{"formula": "Ba2YNpO6", "sg": "C2/m", "xc": "r²SCAN+U", "average partial charge on barium by Bader partitioning [e]": 1.57, "average partial charge on yttrium by Bader partitioning [e]": 2.21, "average partial charge on neptunium by Bader partitioning [e]": 2.65, "average partial charge on oxygen by Bader partitioning [e]": -1.33}
{"formula": "GeO₆SrW", "sg": "P312", "xc": "DFT-r2SCAN", "effective mass of electrons in the (001) plane [mₑ]": 0.63, "conduction-band effective mass along c [mₑ]": 4.0}